First-principles data

Q: What does r2SCAN+rVV10 give for Ca-substituted wurtzite ZnO (33.3% cation-site substitution) (no applied stress, one quasirandom Zn32Ca16O48 supercell, lowest-energy route found for polarity inversion of 48 f.u., path unconstrained) (remark: not checked against measurements)?
A: The energy barrier for polarization reversal is 35.3 meV per formula unit.

Task: estimate the DFT-PBEsol result for vacancy-compensated Pb-doped Pca2₁ HfO2, Pb on 3.12% of cation sites and vacancies on 1.56% of O sites (stress-free, single Hf31PbO63 special quasirandom structure, collective polarization reversal through the nonpolar tetragonal intermediate) (remark: not checked against measurements; the tetragonal structure is no minimum here, so the path may pass by others).
Answer: energy barrier for polarization reversal 78.4 meV per formula unit, energy of the switched state relative to the initial state, with the dopant sites unchanged 39.1 meV per formula unit and ferroelectric polarization P_s along c, half of the total reversal 2P_s 49.6 μC/cm2

Q: What does DFT (LDA) give for polar o-ZrO2 co-doped on the cation sublattice with Y (6.25%) and Ta (6.25%) (film orientation (001), -2% biaxial strain, single quasi-random Zr28Y2Ta2O64 supercell, lowest unconstrained path located for switching 32 formula units) (remark: not checked against measurements)?
A: The energy barrier for polarization reversal is 31.6 meV per formula unit.

Task: estimate the DFT-r2SCAN result for polar orthorhombic (Pca21) Hf0.5Zr0.5O2 with Si on 3.12% of the cation sites and uncompensated vacancies on 1.56% of the O sites (stress-free, one quasi-random Zr16Hf15SiO63 cell, uniform polarization reversal with oxygen crossing the cation planes, through Pbcm) (remark: not checked against measurements).
Answer: energy barrier for polarization reversal 153.4 meV per formula unit, energy of the switched state relative to the initial state, with the dopant sites unchanged 8.4 meV per formula unit and ferroelectric polarization P_s along c, half of the total reversal 2P_s 71.2 μC/cm2

Q: What does DFT-r2SCAN give for wurtzite AlN with Lu on 8.33% of the cation sites ((0001) film at +2% biaxial strain, one quasi-random Al44Lu4N48 cell, uniform polarization reversal through the layered hexagonal structure) (remark: not checked against measurements)?
A: The energy barrier for polarization reversal is 267.5 meV per formula unit, the energy of the switched state relative to the initial state, with the dopant sites unchanged is 0.3 meV per formula unit and the ferroelectric polarization P_s along c, half of the total reversal 2P_s is 118.1 μC/cm2.

Task: estimate the DFT-PBEsol result for vacancy-compensated Ba-doped Pca2₁ HfO2, Ba on 3.12% of cation sites and vacancies on 1.56% of O sites (ε = +3% (biaxial), (111) film, Hf31BaO63 SQS supercell, uniform P reversal, oxygen moving across the cation planes via a Pbcm structure) (remark: not checked against measurements).
Answer: energy barrier for polarization reversal 171.6 meV per formula unit, energy of the switched state relative to the initial state, with the dopant sites unchanged 0.0 meV per formula unit and ferroelectric polarization P_s along c, half of the total reversal 2P_s 73.3 μC/cm2

Q: What does DFT-r2SCAN give for Ge-alloyed polar Pca2₁ ZrO2 with Ge on 6.25% of cation sites (-2% biaxially strained (001) film, disorder represented by a single Zr30Ge2O64 SQS, concerted polarization flip, polar and spacer layers exchanging roles) (remark: not checked against measurements)?
A: The energy barrier for polarization reversal is 20.7 meV per formula unit, the energy of the switched state relative to the initial state, with the dopant sites unchanged is 0.0 meV per formula unit and the ferroelectric polarization P_s along c, half of the total reversal 2P_s is 48.8 μC/cm2.

Task: estimate the DFT (LDA) result for vacancy-compensated Al-doped Pca2₁ Hf0.5Zr0.5O2, Al on 6.25% of cation sites and vacancies on 1.56% of O sites (ε = -1% (biaxial), (001) film, Hf15Zr15Al2O63 SQS supercell, uniform P reversal, oxygen moving across the cation planes via a Pbcm structure) (remark: not checked against measurements).
Answer: energy barrier for polarization reversal 132.6 meV per formula unit, energy of the switched state relative to the initial state, with the dopant sites unchanged 12.8 meV per formula unit and ferroelectric polarization P_s along c, half of the total reversal 2P_s 71.1 μC/cm2

Q: What does DFT-r2SCAN give for polar orthorhombic (Pca21) HfO2 with Gd on 6.25% of the cation sites, Ce on 3.12% of the cation sites and compensating vacancies on 1.56% of the O sites (stress-free, one quasi-random Hf29Gd2CeO63 cell, lowest unconstrained path found for polarization reversal in 32 formula units) (remark: not checked against measurements)?
A: The energy barrier for polarization reversal is 53.6 meV per formula unit.

Q: What does r2SCAN+rVV10 give for Ti-alloyed polar Pca2₁ ZrO2 with Ti on 6.25% of cation sites (-2% biaxially strained (111) film, disorder represented by a single Zr30Ti2O64 SQS, concerted polarization flip, polar and spacer layers exchanging roles) (remark: not checked against measurements)?
A: The energy barrier for polarization reversal is 32.9 meV per formula unit, the energy of the switched state relative to the initial state, with the dopant sites unchanged is 0.0 meV per formula unit, the ferroelectric polarization P_s along c, half of the total reversal 2P_s is 59.0 μC/cm2 and the out-of-plane spontaneous polarization is 35.2 μC/cm2.

Q: What does DFT (LDA) give for Ce-alloyed polar Pca2₁ Hf0.5Zr0.5O2 with Ce on 6.25% of cation sites (film orientation (001), +1% biaxial strain, single quasi-random Hf15Zr15Ce2O64 supercell, lowest unconstrained path located for switching 32 formula units) (remark: not checked against measurements)?
A: The energy barrier for polarization reversal is 40.6 meV per formula unit.

Q: What does r2SCAN+rVV10 give for Al,Sc-codoped polar orthorhombic (Pca2_1) Hf0.5Zr0.5O2 with Al on 6.25% and Sc on 6.25% of the cation sites and compensating vacancies on 3.12% of the O sites (no applied stress, one quasirandom Hf14Zr14Al2Sc2O62 supercell, lowest-energy route found for polarity inversion of 32 f.u., path unconstrained) (remark: not checked against measurements; a more distorted form of the stress-free polar phase is lower; its saddle is one of uniform reversal)?
A: The energy barrier for polarization reversal is 45.6 meV per formula unit.

Q: What does DFT-r2SCAN give for Ca-substituted wurtzite ZnO (4.17% cation-site substitution) (no applied stress, one quasirandom Zn46Ca2O48 supercell, lowest-energy route found for polarity inversion of 48 f.u., path unconstrained) (remark: not checked against measurements)?
A: The energy barrier for polarization reversal is 55.8 meV per formula unit.

Q: What does HSE06 on r2SCAN+rVV10 geometries give for La-substituted wurtzite Al0.67Sc0.33N (16.7% cation-site substitution) ((0001) film with ε_xx = ε_yy = 0% in the film plane, one Al24Sc16La8N48 SQS supercell, all dipoles reversed together via the layered hexagonal structure) (remark: not checked against measurements)?
A: The energy barrier for polarization reversal is 255.4 meV per formula unit.

Q: What does r2SCAN+rVV10 give for vacancy-compensated Ca-doped Pca2₁ HfO2, Ca on 3.12% of cation sites and vacancies on 1.56% of O sites (-3% biaxially strained (001) film, disorder represented by a single Hf31CaO63 SQS, concerted polarization flip, polar and spacer layers exchanging roles) (remark: not checked against measurements)?
A: The energy barrier for polarization reversal is 84.6 meV per formula unit, the energy of the switched state relative to the initial state, with the dopant sites unchanged is 26.9 meV per formula unit and the ferroelectric polarization P_s along c, half of the total reversal 2P_s is 58.9 μC/cm2.

Q: What does DFT-r2SCAN give for La-substituted wurtzite AlN (8.33% cation-site substitution) (film orientation (0001), +2% biaxial strain, single quasi-random Al44La4N48 supercell, lowest unconstrained path located for switching 48 formula units) (remark: not checked against measurements)?
A: The energy barrier for polarization reversal is 55.1 meV per formula unit.

Task: estimate the DFT-PBEsol result for polar orthorhombic (Pca21) ZrO2 with 6.25% Ce on the cation sites, the dopants filling adjacent cation planes in turn, normal to the b axis (Zr30Ce2O64 cell at zero stress, coherent polarization reversal in which polar layers become spacers and vice versa) (remark: not checked against measurements).
Answer: energy barrier for polarization reversal 32.3 meV per formula unit, energy of the switched state relative to the initial state, with the dopant sites unchanged -0.2 meV per formula unit and ferroelectric polarization P_s along c, half of the total reversal 2P_s 51.7 μC/cm2

Q: What does DFT-r2SCAN give for Hf0.5Zr0.5O2 in the polar orthorhombic Pca2_1 phase (-3% biaxially strained (001) film, disorder represented by a single Hf16Zr16O64 SQS, concerted polarization flip along the tetragonal pathway) (remark: not checked against measurements)?
A: The energy barrier for polarization reversal is 67.9 meV per formula unit and the ferroelectric polarization P_s along c, half of the total reversal 2P_s is 62.4 μC/cm2.

Task: estimate the DFT-r2SCAN result for polar orthorhombic (Pca21) HfO2 with Sc on 3.12% of the cation sites and Nb on 3.12% of the cation sites (stress-free, one quasi-random Hf30ScNbO64 cell, uniform polarization reversal with oxygen crossing the cation planes, through Pbcm) (remark: not checked against measurements).
Answer: energy barrier for polarization reversal 177.7 meV per formula unit, energy of the switched state relative to the initial state, with the dopant sites unchanged -0.1 meV per formula unit and ferroelectric polarization P_s along c, half of the total reversal 2P_s 69.4 μC/cm2

Q: What does DFT (LDA) give for polar orthorhombic (Pca21) ZrO2 with Y on 6.25% of the cation sites and F on 3.12% of the anion sites (stress-free, single Zr30Y2O62F2 special quasirandom structure, collective polarization reversal through the nonpolar tetragonal intermediate) (remark: not checked against measurements)?
A: The energy barrier for polarization reversal is 38.9 meV per formula unit, the energy of the switched state relative to the initial state, with the dopant sites unchanged is 10.3 meV per formula unit and the ferroelectric polarization P_s along c, half of the total reversal 2P_s is 52.2 μC/cm2.

Task: estimate the DFT-r2SCAN result for polar orthorhombic Hf0.5Zr0.5O2 with both Si substitution (6.25% of cation sites) and uncompensated O-site vacancies (3.12% of O sites) (stress-free, single Hf15Zr15Si2O62 special quasirandom structure, collective polarization reversal through the nonpolar tetragonal intermediate) (remark: not checked against measurements; the polar phase is strongly distorted).
Answer: energy barrier for polarization reversal 54.1 meV per formula unit, energy of the switched state relative to the initial state, with the dopant sites unchanged 53.9 meV per formula unit and ferroelectric polarization P_s along c, half of the total reversal 2P_s 37.2 μC/cm2

Task: estimate the DFT (LDA) result for vacancy-compensated Gd-doped Pca2₁ Hf0.5Zr0.5O2, Gd on 6.25% of cation sites and vacancies on 1.56% of O sites (ε = +3% (biaxial), (111) film, Hf15Zr15Gd2O63 SQS supercell, uniform P reversal, oxygen moving across the cation planes via a Pbcm structure) (remark: not checked against measurements).
Answer: energy barrier for polarization reversal 166.5 meV per formula unit, energy of the switched state relative to the initial state, with the dopant sites unchanged -6.4 meV per formula unit and ferroelectric polarization P_s along c, half of the total reversal 2P_s 73.2 μC/cm2

Q: What does DFT (LDA) give for polar orthorhombic (Pca21) HfO2 with Gd on 12.5% of the cation sites and Nb on 12.5% of the cation sites (stress-free, one quasi-random Hf24Gd4Nb4O64 cell, uniform polarization reversal with the polar and spacer layers swapping roles) (remark: not checked against measurements)?
A: The energy barrier for polarization reversal is 45.5 meV per formula unit, the energy of the switched state relative to the initial state, with the dopant sites unchanged is -7.0 meV per formula unit and the ferroelectric polarization P_s along c, half of the total reversal 2P_s is 55.8 μC/cm2.

Task: estimate the DFT (LDA) result for wurtzite GaN with Zn on 33.3% of the cation sites and Nb on 16.7% of the cation sites (stress-free, one quasi-random Ga24Zn16Nb8N48 cell, uniform polarization reversal through the layered hexagonal structure) (remark: not checked against measurements).
Answer: energy barrier for polarization reversal 200.7 meV per formula unit, energy of the switched state relative to the initial state, with the dopant sites unchanged -5.6 meV per formula unit and ferroelectric polarization P_s along c, half of the total reversal 2P_s 124.7 μC/cm2